Crystal	Symmetry	Case	experiment	Method	Remark	Reciprocal of the direction-averaged inverse hole effective mass [mₑ]
B4AsPSb2	R3m	2 + 2 superlattice	-	PBEsol	-	0.237
tetragonal RbLiS	P4/nmm	-	-	r2SCAN	-	1.150
NaCl-type CsBr	-	-	-	r2SCAN	doubtful	1.653
CsRbCu2S4	Amm2	3 + 3 superlattice	-	PBEsol	-	2.236
trigonal ordered Cd0.5Zn0.5S0.5Se0.5	P3m1	-	-	PBEsol	-	0.267
cubic SrTiO3	Pm-3m	-	-	LDA	doubtful	1.070
tetragonal Mg3Zn3S2Se4	P-4m2	superlattice with a 1 + 1 repeat	-	PBEsol	-	0.438
rhombohedral ordered LiTa0.5Nb0.5O3	R3	superlattice with a 1 + 1 repeat	-	PBEsol	-	2.115
orthorhombic Mg3AsP	Cmme	superlattice with a 1 + 1 repeat	-	PBE	-	0.483
HfZrSn2O8	P21	2 + 2 superlattice	-	r2SCAN	-	1.716
monoclinic NaLiMgGeO4	C2/m	superlattice with a 2 + 2 repeat	-	PBE	doubtful	1.171
hexagonal ordered Al0.5Ga0.5N	P-6m2	superlattice with a 1 + 1 repeat	-	GLLB-SC	-	0.604
monoclinic HfSnGeSiO8	P2	superlattice with a 2 + 2 repeat	-	AM05	-	3.535
wurtzite ZnSe	P63mc	-	ZnSe (F-43m): hole mass = 0.6 m_e (density-of-states)	BLYP+D3	-	0.272
tetragonal ordered ZnSe0.5S0.5	P-4m2	-	-	PBE	-	0.298
YInN2	R-3m	-	-	LDA	-	0.612
Ba2F2IBr	P4mm	1 + 1 superlattice	-	LDA	-	0.995
orthorhombic HfGeO4	Cmmm	-	-	PBEsol	-	1.652
tetragonal ordered Al0.5Ga0.5P	P-4m2	superlattice with a 2 + 2 repeat	-	PBE+D3	-	0.274
orthorhombic As2SSeI2	Pmn21	-	-	LDA	-	0.622